| crystal | system | functional | remark | result |
|---|---|---|---|---|
| porous low-k organosilicate glass (SiCOH) with two methyl groups per three Si atoms (simulated as Si₂₇C₁₈O₄₅H₅₄) | reaction Si-CH3 + H2S → Si-SH + CH4 of one molecule with one Si-CH3 bond, attack on Si bonded to 3 O and 1 C, cleaving one 1.84 Å bond to C that carries 3 H and 1 Si, at 111°, 111° and 112° to that bond, site chosen for low TS energy | r2SCAN+rVV10 | the glass is a bond-switching model | ZPE correction to the energy of the reactant complex (relative to the isolated molecule and pristine glass) 0.05 eV; zero-point energy correction to the transition-state energy relative to the free gas and the empty glass 0.01 eV; ZPE of products minus ZPE of reactants (free gas and empty glass as reactants, by-product removed to the gas phase) 0.07 eV |
| a-SiC:H (42 at.% H, Si₄₀C₄₄H₆₀) | reaction Si-CH3 + H2S → Si-SH + CH4 of one molecule with one Si-CH3 bond, one scissile bond of 1.85 Å picked for a low-energy TS, attacked Si centre bearing 4 C, departing C bearing 3 H and 1 Si at 105°, 111° and 116° to the scissile bond | r2SCAN+rVV10 | the glass is a bond-switching model | ZPE correction to the energy of the reactant complex (relative to the isolated molecule and pristine glass) 0.09 eV; zero-point energy correction to the transition-state energy relative to the free gas and the empty glass 0.05 eV; ZPE of products minus ZPE of reactants (free gas and empty glass as reactants, by-product removed to the gas phase) 0.07 eV |
| hydrogen-containing amorphous carbon (36 at.% H, cell formula C₉₆H₅₄) | reaction C-C + HBr → C-Br + H-C of one molecule with one C-C bond, one 1.57 Å bond taken as representative, with the attacked C bonded to 1 H and 3 C and the leaving C bonded to 4 C at angles of 98°, 104° and 121° to the bond | r2SCAN+rVV10 | the glass is a bond-switching model | ZPE correction to the energy of the reactant complex (relative to the isolated molecule and pristine glass) 0.05 eV |
| Si₄₆N₃₂C₂₆H₂₈ model of a-SiCN:H at 21 at% H | reaction Si-C + H2 → Si-H + H-C of one molecule with one Si-C bond, for cleavage of one typical Si–C bond of length 1.96 Å, Si center bound to 3 N and 1 C, departing C bound to 4 Si, angles at C of 111°, 122° and 127° to the bond | r2SCAN+rVV10 | the glass is a bond-switching model; this glass's gap and easiest reactions may be those of defects | ZPE correction to the energy of the reactant complex (relative to the isolated molecule and pristine glass) 0.11 eV; zero-point energy correction to the reaction energy (relative to the free gas and the empty glass) 0.32 eV |
| GeSe₂ (amorphous) | reaction Ge-Se + HBr → Ge-Br + H-Se of one molecule with one Ge-Se bond, one bond selected for low E_TS, r = 2.5 Å, CN(attacked Ge) = 3 Se, CN(leaving Se) = 2 Ge, θ(Ge–Se–Ge) = 93° | r2SCAN+rVV10 | a learned potential made the glass | ZPE correction to the energy of the reactant complex (relative to the isolated molecule and pristine glass) 0.03 eV; zero-point energy correction to the transition-state energy relative to the free gas and the empty glass -0.02 eV; zero-point energy correction to the reaction energy (relative to the free gas and the empty glass) 0.05 eV |